Computed values

PBEsol at r2SCAN's lattice gives a silicon–lithium defect pair (Si_Zn–Li_Zn) in wurtzite ZnO (defect charge +1, Cs point symmetry) (remark: further local modes may be missing) a mean distance from Si to 4 O neighbours (for the defect's Si) of 1.673 Å and a mean distance from Li to 3 O neighbours (for the defect's Li) of 1.936 Å.